DFT results

HSEsol predicts that a sheet of ordered In0.5Ga0.5S (remark: doubtful: it includes the strain energy of another functional's geometry) has an energy of mixing from GaS and InS as such sheets of 14.17 meV/atom.
DFT-PBE gives a sheet of ordered In0.25Ga0.75S (remark: doubtful: it includes the strain energy of another functional's geometry) an energy of mixing from GaS and InS as such sheets of 18.60 meV/atom.